Simulation summary

formula & space group & theory & result \\
\hline
Co$_{3}$Ir$_{3}$Ta$_{2}$ & Pmmm, No. 47 & r²SCAN & largest spin moment within a sphere 1.34 μB \\
Nb10Si6C & P-31m & r²SCAN & absorption of a small sphere in water (400 to 700 nm) 13 μm²/μm³; absorption of a small sphere in water (700 to 1350 nm) 4.5 μm²/μm³ \\
GdLiNiSn & F$\bar{4}$3m, No. 216 & r²SCAN & mean spins with what they induce (Gd) 7 μB \\
Ag$_{2}$Al$_{3}$Zn & P6$_{3}$/mmc, No. 194 & r²SCAN & width of hyperbolic range 0.00 eV; mean interband ε2 from 800 to 2500 nm 84 \\